Calculated properties

Compound, Symmetry, Case, Theory, Remark, Result
single Zn adatom at an A step (with a square microfacet) of Al(111), -, -, transition-state theory on r²SCAN+rVV10, "this method missed its lab check on barriers; only a scale, as the barrier is under 3 kT", hop frequency per pathway on the terrace at 25 °C 2.9e+11 s⁻¹; hop frequency per pathway on the terrace at 100 °C 4e+11 s⁻¹; hop frequency per pathway on the terrace at 250 °C 5.8e+11 s⁻¹; hop frequency per pathway on the terrace at 400 °C 7.2e+11 s⁻¹
amorphous In-Ga mixed oxide with a molar In-to-Ga ratio of 3:1, -, "In atom (bonded to 5 O at 2.05 to 2.14 Å), defect-free quenched configuration #8", HSE06 on r²SCAN geometries, "such values missed their lab check, which had only other elements; a learned potential made the glass", nuclear quadrupole interaction constant C_Q(¹¹⁵In) -108 MHz
MeOH adsorbed on bare monoclinic ZrO2(001), -, "coverage 0.93 × 10¹⁴ cm⁻², molecular state", RPBE-D3//r²SCAN+rVV10, "the surface is metastable, as it has a lower form; at best metastable, as a reacted form is lower in r2SCAN+rVV10", "E_slab+ads − E_slab − E_ads,free -1.21 eV"
reaction Ru(dmpd)2* → Ru(dmpd)* + dmpd* on Ru(0001) precovered with 0.6 dmpd per nm², -, "1.59 nm² cell, dmpd: 2,4-dimethylpentadienyl", r²SCAN+rVV10//rev-vdW-DF2, "the same calculation in rev-vdW-DF2 missed its lab check on clean surfaces' barriers; the path may rise further; only an estimate, as no saddle converged", activation energy (Ea) relative to the adsorbed reactant state 1.18 eV
clean Ir(111) single-crystal surface, -, "ordered monolayer of the sulfonic acid C18H38O3S (R-SO3H → RSO3* + ½ H2, R = octadecyl), grafting density 4.49 molecules/nm², 2 per simulation cell", rev-vdW-DF2, -, N_gauche in the tails 0 per cell; average number of molecule–surface bonds 2.5 per molecule; average O–Ir bond length (molecule–surface) 2.20 Å
amorphous In-Ga mixed oxide with a molar In-to-Ga ratio of 2:1, -, "O atom (neighbours In at 2.17 Å (which has 5 O), In at 2.18 Å (6 O), In at 2.18 Å (5 O), In at 2.29 Å (6 O)), pristine, quenched model 7, 1 eV broadening, energies calibrated against the measured ZnO peak", r²SCAN with a full core hole, such values missed their lab check; a learned potential made the glass, "O K-edge absorption threshold (taken at a cross-section of 0.25 Mb) 531.77 eV; spectral centroid Ec of the oxygen K-edge absorption in the range 528 to 548 eV 538.00 eV; O K-edge XANES peak energy (peak 1 of 2) 533.5 eV; E_peak (O K-edge XAS, 2nd of 2 peaks) 537.5 eV"
solid Mn(C6H5O)(CO)3 (C6H5O has SMILES [O-]C=C1C=CC=C1), -, "crystalline molecular solid, P21/c symmetry, primitive-cell Z = 4", r²SCAN-D4//rev-vdW-DF2, the same calculation in rev-vdW-DF2 missed its lab check on differences between like compounds, electronic energy change on sublimation (no vibrational terms) 97.5 kJ mol⁻¹; enthalpy of sublimation at 298 K 91.5 kJ mol⁻¹; D4 London dispersion contribution to the sublimation energy (no vibrations) 46.9 kJ mol⁻¹
Al3Hf, I4/mmm, "free-standing 1.88 nm thick (101) film, D022 structure, 21 atomic layers, both faces Al-terminated and cut 0.90 Å above the next Al layer", RPBE on rescaled r²SCAN geometries, this method missed its lab check on elements' work functions; partly reconstructed from the ideal cut, electron work function 4.06 eV
clean (100) facet of the cubic polymorph of TaN (distorted structure), -, "surface Ta atom (bonded to 5 N and H, and to C of the adsorbate; 0.6 Å below the adsorbate-free surface's top heavy atom) beside intact adsorbed AlMe2(OiPr), adsorption density 0.65 nm⁻²", r²SCAN ΔSCF on r²SCAN+rVV10 geometries, "its lab check passed, but had no case like this; the thin slab distorts; the surface is metastable, as it has a lower form; the slab is probably too thin, so it may be 0.4 eV off; its calibration, in a metal, may not carry over", BE(Ta 4f7/2) relative to the Fermi edge with single-line experimental calibration 23.87 eV
dissociation of adsorbed SiHCl3 into adsorbed SiHCl2 and Cl on CO-precovered Co/Si-terminated CoSi(100) (3.4 CO/nm²), -, in-plane cell area 1.17 nm², RPBE//rev-vdW-DF2, not checked against measurements; an adsorbed state may be short-lived, ΔE of reaction with adsorbates at infinite separation -0.23 eV
Os, P63/mmc, substitutional Te solute on the Os site at the (0001) deformation fault (I2), RPBE on r²SCAN geometries, not checked against measurements; the reference site may not be converged, "E_seg at the site nearest the fault plane, negative for binding -1.017 eV"
β-Ga2O3, C2/m, "interstitial Si, charge +4, no free-carrier scattering, 1e20 defects/cm³, 300 K, relaxation-time approximation", HSE06 (partly with r²SCAN force constants) + T-matrix and Boltzmann transport, "the same calculation in r2SCAN missed its lab check on dopants that give free carriers; the defect's scattering is probably a little low; rough, as a distortion around the defect is nearly unstable", frequency at which the cumulative κL reaches 50% of its total 2.2 THz; MFP at the 50% point of the phonon thermal conductivity accumulation function 27 nm
aqueous etch step in which H2O cleaves the Ge-Ge bond of Ge(OH)3-GeH3 (cluster model of Ge) with assistance from NH3, -, "3 additional explicit water molecules, 1 M etchant, associative mechanism", ωB97M-V/SMD//B3LYP-D4, this method missed its lab check, "electronic energy of the reactant complex relative to the isolated reactants -48.4 kJ mol⁻¹; E_elec rel. to isolated reactants (TS1, Ge-O formation/H transfer) -18.5 kJ mol⁻¹; electronic energy of INT1 (adduct) relative to the isolated reactants -35.8 kJ mol⁻¹; electronic energy at the second saddle point (breaking Ge···Ge bond) with the separated reactants taken as zero 34.1 kJ mol⁻¹; ΔE_elec of INT2 (bond broken, new group on the center) vs. separated reactants 25.9 kJ mol⁻¹; third-step (H transfer) transition-state electronic energy relative to the reactants at infinite separation 58.3 kJ mol⁻¹"
"breaking of the Ge-Si bond in a cluster model of SiGe, Ge(SiH3)(OH)2-SiH3, on reaction with OH⁻ in the aqueous phase", -, "no additional explicit waters, 1 M etchant, associative pathway", ωB97M-V/SMD//B3LYP-D4, "this method missed its lab check; with so few waters the separated reactants lie too high, so the etchant seems too reactive", Gibbs free energy of the product complex relative to the separated reactants at 25 °C -50.7 kJ mol⁻¹
HfO2, Pca21, "C_O-V_O associate, charge +1, spin 1/2, on the O site with 4 Hf at a mean 2.18 Å and the O site with 4 Hf at a mean 2.18 Å, about C1 symmetry, nucleus: Hf with 7 O at 2.02 to 2.25 Å, 4.45 Å from the atom with the most spin", DD-PBE0 on HSE06 geometries, this charge is never the stable one; the electron may be partly the host's own; the isotropic part lacks core polarization, A_iso(¹⁷⁷Hf) 18.9 MHz; ¹⁷⁷Hf anisotropic hyperfine parameter b (A∥ = a + 2b) 1.55 MHz
the gas-phase dissociative ionization e⁻ + SiEt3Cl → SiEt2Cl + C2H5⁺ + 2 e⁻, -, -, CCSD(T)//ωB97X-D3(BJ), not checked against measurements, minimum energy thermochemically required for the reaction at 0 K 11.91 eV
bare β-Mo2N-type tetragonal W2N(001), -, "ordered monolayer of the thiol C10H5F17S (R-SH → RS* + ½ H2, R = 1H,1H,2H,2H-perfluorodecyl), grafting density 2.73 molecules/nm², 1 per simulation cell", rev-vdW-DF2, not checked against measurements, bare-surface work function Φ0 4.25 eV
amorphous Ga-Zn oxide (Ga:Zn = 5:1), -, "Zn atom (neighbours O at 1.95, 1.96 and 1.97 Å; H at 1.70 Å; nearest metal Ga at 2.96 Å; 1.7 Å from the defect) at interstitial H (charge -1; as H on metal; nearest metals Zn at 1.7 Å, Ga at 1.7 Å, Ga at 2.6 Å, Ga at 2.6 Å and Ga at 3.3 Å)", r2SCAN, such values missed their lab check; a learned potential made the glass; usually not the lowest form at this charge, QCC C_Q for Zn-67 25.7 MHz; quadrupole asymmetry parameter η 0.38
gas-phase dissociative ionization e⁻ + GeH(NMe2)2 → GeH(NMe2) + NMe2⁺ (rearranged) + 2 e⁻, -, -, CCSD(T)//ωB97X-D3(BJ), not checked against measurements, minimum energy thermochemically required for the reaction at 0 K 7.02 eV
H3PO4-mediated Si–O bond scission in the SiO2 model cluster Si(OSiH3)(OH)2-OSiH3 in water, -, "6 additional explicit water molecules, 1 M etchant, associative mechanism", ωB97M-V/C-PCM//B3LYP-D4, this method missed its lab check, "relative Gibbs energy of the pre-reactive complex (25 °C, separated reactants as zero) 34.9 kJ mol⁻¹; Gibbs free energy of the first transition state (Si-O bond formation) relative to the separated reactants at 25 °C 78.5 kJ mol⁻¹; ΔG(INT1, adduct) at 25 °C relative to separated reactants 64.5 kJ mol⁻¹; free energy of the hydrogen-transfer transition state TS2 with respect to the isolated reactants at 25 °C 77.2 kJ mol⁻¹; Gibbs free energy change from the separated reactants to the second intermediate, an adduct, at 25 °C 64.1 kJ mol⁻¹; free energy at 25 °C of the third activated complex (cleavage of the Si-O bond) with the separated reactants taken as zero 80.5 kJ mol⁻¹"
nickel interstitial in amorphous GeS2, -, "net charge +2, Fermi energy at midgap, cell average over ground-state sites", r2SCAN, not checked against measurements; a learned potential made the glass; the guest binds to a flaw of the glass in some cells, solution energy referenced to bulk Ni 1.36 eV; solution energy (atomic Ni reference) -3.23 eV
"Si(111), with one OH on each top Si atom", -, "ordered monolayer of the aminosilane C10H17NSi (O-H* + R-SiMe2(NMe2) → O-SiMe2R* + HNMe2, R = phenyl)", optB88-vdW on rev-vdW-DF2 geometries, "not checked against measurements; a small difference, which magnifies errors", differential reaction energy per molecule from 2.23 to 2.61 molecules/nm² (negative = favorable) -0.8 eV
pre-reaction complex of the gas-phase ligand exchange NbHCl4 + BH3 → NbH2Cl3 + BH2Cl, -, in the singlet electronic state, PW6B95-D3(BJ)//ωB97X-D3(BJ), not checked against measurements, "H_rel (298 K, separated reactants as zero) -133.5 kJ mol⁻¹"
Me-amd adsorbed on Si-terminated NiSi2(111) precovered with 5.2 Cl per nm², -, "1.15 nm² cell, Me-amd: N,N'-dimethylacetamidinate", r²SCAN+rVV10//rev-vdW-DF2, the same calculation in rev-vdW-DF2 missed its lab check on clean surfaces, "formation energy relative to CH4(g), NH3(g) and H2(g) 3.04 eV; adsorption energy difference from the bare surface (positive if weaker) -0.44 eV"
exchange reaction W(CH3)3Cl3(g) + Al(CH3)3(g) → W(CH3)4Cl2(g) + Al(CH3)2Cl(g), -, -, PW6B95-D3(BJ)//ωB97X-D3(BJ), not checked against measurements, 298 K reaction enthalpy -56.2 kJ mol⁻¹
"sulfur-doped cubic BN (space group F-43m), 3.12% N-site substitution, 2.7×10²¹ cm⁻³", -, "periodically doped with neutral impurities, r2SCAN cell parameters from before doping, excluding SOC", r2SCAN, the same calculation in HSE06 missed its lab check, "calculated bandgap shift upon doping, measured between the host-like band edges -0.258 eV"
intermediate in the gas-phase ligand-exchange reaction TaF5 + Ga(CH3)3 → Ta(CH3)F4 + Ga(CH3)2F, -, "on the singlet surface, new bonds made with the old ones still present", ωB97X-D3(BJ), -, Ta-F bond length (bond that breaks during the reaction) 2.01 Å; Mayer bond order for the tantalum–fluorine bond that undergoes cleavage in the reaction 0.62; Ga-C bond length (bond that breaks during the reaction) 2.17 Å; Mayer bond order for the gallium–carbon bond that undergoes cleavage in the reaction 0.50; Ta–C distance (bond formed in the reaction) 2.38 Å; Mayer bond order (MBO) of the Ta–C bond created during the reaction 0.63
pristine MgO(100) surface, -, "reaction AlMe3 → AlMe2* + Me* (dissociative adsorption), A = 1.41 nm² per surface cell", transition-state theory on rev-vdW-DF2//r²SCAN+rVV10, r2SCAN+rVV10 missed its lab check on barriers, "lg(k/s⁻¹), adsorbed state → TS, at 100 °C -13.4; lg(k/s⁻¹), adsorbed state → TS, at 200 °C -7.7; lg(k/s⁻¹), adsorbed state → TS, at 300 °C -4.0; lg(k/s⁻¹), adsorbed state → TS, at 400 °C -1.4"
amorphous Ga-Zn oxide (Ga:Zn = 2:1), -, "O atom (bonded to 2 Ga and 1 Zn; 3.82 Å from the defect) at an O vacancy holding two H (charge 0; as two H on metals; the missing O was bonded to 2 Ga and 1 Zn; nearest metals Ga at 1.7 Å, Ga at 1.9 Å, Zn at 2.0 Å, Zn at 3.0 Å and Ga at 3.1 Å)", HSE06 on r²SCAN geometries, such values missed their lab check; a learned potential made the glass, NQCC C_Q for ¹⁷O 5.68 MHz
"hydroxylated Y2O3 (bixbyite) (111), 3.1 bridging OH/nm^2", -, "reaction O-H* + SiH3(NiPr2) → O-SiH3* + HNiPr2 (first ligand exchange), A = 1.94 nm² per surface cell", rev-vdW-DF2//r²SCAN+rVV10, "r2SCAN+rVV10 missed its lab check on barriers; a higher saddle may lie on the way; the path ends above the lowest product, and the step's own rise may be far lower", "overall activation energy, largest rise from any state to a later one, with desorption included 1.06 eV"
a-Si2N2O, -, "reaction Si-N + CH3OH → Si-OCH3 + H-N of one molecule with one Si-N bond, for one 1.73 Å bond between the attacked Si (bound to 1 O, 3 N) and the leaving N (bound to 3 Si, at 93° and 156° to the bond), selected for a low-energy transition state", rev-vdW-DF2 on r²SCAN+rVV10 geometries, the same calculation in r2SCAN+rVV10 missed its lab check on reaction energies; a learned potential made the glass; the attacked bond doesn't fully break, reaction energy relative to the gas-phase molecule and the pristine glass (negative = exothermic) 0.21 eV
"dicobalt hexacarbonyl tert-butylacetylene adsorbed on fluorinated rutile TiO2(110), with 5.2 terminal F and 5.2 bridging F per nm²", -, "coverage 0.65 × 10¹⁴ cm⁻², molecular state", r²SCAN+rVV10, "not checked against measurements; the gap nearly closes, so it's sensitive to the cell and method; depends on the slab's thickness; the surface is metastable, as it has a lower form", "E_slab+ads − E_slab − E_ads,free -1.00 eV"